| compound | symmetry | case | theory | remark | result |
|---|---|---|---|---|---|
| monoclinic indium gallium zinc oxide | P2/m | Al$_\text{Ga}$-Mg$_\text{Zn}$ complex, net charge 0, row-wise ordering of Ga and Zn atoms | DFT (r2SCAN) | - | Bader charge of one O atom 3.3 Å from the defect center -1.43 e; Bader charge of one Ga atom 3.5 Å from the defect center 1.92 e; Bader charge of one O atom 3.5 Å from the defect center -1.37 e; Bader charge of one Zn atom 3.6 Å from the defect center 1.33 e; mean QTAIM charge q(Zn) of 2 atoms 4.3 Å from the centre of the defect 1.33 e |
| hydroxylated α-cristobalite SiO$_{2}$(101) (single silanols, 4.9 OH/nm²) | - | surface O atom (bonded to Si, and to Zr of the adsorbate; 0.4 Å below the adsorbate-free surface's top heavy atom) beside the adsorbed product of the step O-Zr(C5H5)(NMe2)2* + H2O → O-Zr(C5H5)(NMe2)(OH)* + HNMe2 (earlier: ZrCp(NMe2)3 binds at O-H and loses NMe2 as HNMe2), surface concentration Γ = 0.61 nm⁻² | r2SCAN on r2SCAN+rVV10 geometries | the product may have lower forms | ground-state Bader charge of O -1.49 e; Q$_{Bader}$ of O (final state, incl. core-hole charge) -0.86 e |
| zinc monoxide | - | Cu$_\text{Zn}$-H$_\text{i}$ complex, charge 0, atom: O with 3 Zn at 1.94 Å and 1 Cu at 2.28 Å, 2.3 Å from the defect | DFT (r2SCAN) | - | ground-state Bader charge of O -1.26 e; O Bader charge variation ΔQ with respect to the perfect lattice 0.01 e |
| cubic nickel | Fm$\bar{3}$m | O$_\text{i}$ defect, FM state, most stable position, O 6-fold coordinated to Ni | RPBE | - | QTAIM atomic charge q(O) -1.03 e; V$_{Bader}$(O) 7.5 Å³; local magnetic moment on O 0.16 μB; total magnetic moment change ΔM with respect to the pristine host -0.5 μB |
| monoclinic hafnium(IV) oxide | - | C$_\text{O}$-Si$_\text{Hf}$ complex, net charge +2, at the O lattice position having 3 Hf atoms 2.04 to 2.14 Å away | DFT (r2SCAN) | - | Bader charge of one O atom 5.3 Å from the defect center -1.33 e |
| clean m-ZrO$_{2}$($\bar{1}$11) | - | surface O atom (bonded to 2 Zr, and to Si of the adsorbate; 0.1 Å above the adsorbate-free surface's top heavy atom) beside reacted Si2H6 (split into SiH3 (on O) and SiH3 (on Zr)), surface concentration Γ = 0.75 nm⁻² | r2SCAN on r2SCAN+rVV10 geometries | other products may be lower | ground-state Bader charge of O -1.52 e; Q$_{Bader}$ of O (final state, incl. core-hole charge) -0.90 e |
| hydroxylated α-Al$_{2}$O$_{3}$ (0001) facet with bridge-bonded OH at a surface concentration of 15.3/nm² | - | surface O atom (bonded to H and 2 Al, and to Hf of the adsorbate; donating 2 H bonds to O; level with the adsorbate-free surface's top heavy atom; O-Al 1.88 to 2.03 Å, O-adsorbate Hf 2.20 Å) beside the adsorbed product of the step O-HfCl3* + H2O → O-HfCl2(OH)* + HCl (earlier: HfCl4 binds at O-H and loses Cl as HCl), surface concentration Γ = 0.73 nm⁻² | r2SCAN on r2SCAN+rVV10 geometries | the product may have lower forms | ground-state Bader charge of O -1.49 e; Q$_{Bader}$ of O (final state, incl. core-hole charge) -0.94 e |
| Si(100)-(2×1) with two H atoms per dimer, one at each end | - | O atom (in O2S; bonded to S) of reacted SO2 (inserted into a surface Si-Si bond), surface concentration Γ = 0.85 nm⁻² | r2SCAN on r2SCAN+rVV10 geometries | other products may be lower | ground-state Bader charge of O -1.24 e; Q$_{Bader}$ of O (final state, incl. core-hole charge) -0.72 e; adsorbate Bader electron gain in the core-hole state (overstates charge transfer) 0.43 |
| Ir(111)-(2×2)-O (θ = 1/4, fcc sites) | - | surface O atom (bonded to H, and to Si of the adsorbate; 2.0 Å above the adsorbate-free surface's top heavy atom) beside reacted SiH2Cl2 (split into ClHSi (on Ir and O), OH (with O from the slab, with no bond to the surface) and Cl (on Ir)), surface concentration Γ = 0.98 nm⁻² | r2SCAN on r2SCAN+rVV10 geometries | other products may be lower | ground-state Bader charge of O -1.47 e; Q$_{Bader}$ of O (final state, incl. core-hole charge) -1.06 e |
| beta-gallium sesquioxide | C2/m | Be$_\text{Ga}$ defect, charge -1, on the Ga site with 4 O at 1.84 to 1.87 Å, atom: O with 1 Be at 1.68 Å and 2 Ga at 1.92 Å, 1.7 Å from the defect | DFT (r2SCAN) | - | ground-state Bader charge of O -1.42 e; O Bader charge variation ΔQ with respect to the perfect lattice -0.12 e |
| Si2N2O | Cmc21 | F on O's site next to a vacancy of N, charge -2 | DFT (r2SCAN) | - | Bader charge of one O atom 3.1 Å from the defect center -1.64 e; Bader charge of one Si atom 3.1 Å from the defect center 3.12 e; Bader charge of one N atom 3.3 Å from the defect center -2.32 e; Bader charge of one Si atom 3.3 Å from the defect center 3.12 e; Bader charge of one N atom 3.4 Å from the defect center -2.30 e; Bader charge of one Si atom 3.6 Å from the defect center 2.10 e |
| (0001) face of ruthenium with 25% of its hcp hollows filled by oxygen in a 2×2 superstructure | - | surface O atom (bonded to 3 Ru, and to Pt of the adsorbate; 0.1 Å above the adsorbate-free surface's top heavy atom) beside intact adsorbed Pt(MeCp)Me3, surface concentration Γ = 0.99 nm⁻² | r2SCAN on r2SCAN+rVV10 geometries | partly dissociated, with a bond stretched by over 18% | ground-state Bader charge of O -0.94 e; Q$_{Bader}$ of O (final state, incl. core-hole charge) -0.69 e |
| chlorinated rutile TiO2(110), with 2.6 terminal Cl and 2.6 bridging Cl per nm² | - | surface O atom (bonded to 3 Ti; 2.4 Å below the surface's top heavy atom; one of 12 alike) | r2SCAN on r2SCAN+rVV10 geometries | - | ground-state Bader charge of O -1.18 e; Q$_{Bader}$ of O (final state, incl. core-hole charge) -0.77 e; max–min spread in initial-state O 1s chemical shifts among like atoms 0.07 eV |
| added oxygen atom in amorphous Ta$_{50}$Si$_{20}$N$_{30}$ | - | 1.96, 1.96 and 1.97 Å from nearby tantalum atoms, at the highest TS of one cell's lowest-barrier percolating path | DFT (r2SCAN) | a learned potential made the glass | Bader charge Q$_{B}$ of oxygen -1.24 e; estimated partial volume per O atom 10.6 Å³; largest displacement of any host atom (here Ta) 0.32 Å |
| monoclinic hafnium zirconate | Pc | N$_\text{O}$ defect, ferroelectric orthorhombic phase with alternating (001) planes of Hf and Zr, q = -1, at the O site neighboring 2 Hf at 2.12–2.24 Å and 2 Zr at 2.15–2.26 Å | DFT (r2SCAN) | - | Bader charge of one O atom 4.2 Å from the defect center -1.33 e; Bader charge of one O atom 4.3 Å from the defect center -1.33 e |
| clean Mo(110) | - | O atom (bonded to C, and to 2 Mo of the surface; one of 2 alike) of intact adsorbed CoCp(CO)2, surface concentration Γ = 0.89 nm⁻² | r2SCAN on r2SCAN+rVV10 geometries | - | ground-state Bader charge of O -1.16 e; Q$_{Bader}$ of O (final state, incl. core-hole charge) -0.77 e; adsorbate Bader electron gain in the core-hole state (overstates charge transfer) 0.81 |
| bixbyite diindium trioxide | - | N$_\text{O}$-V$_\text{O}$ complex, q = +1 | DFT (r2SCAN) | - | Bader charge of one O atom 4.3 Å from the defect center -1.28 e; Bader charge of one O atom 4.4 Å from the defect center -1.28 e; Bader charge of one O atom 5.0 Å from the defect center -1.28 e |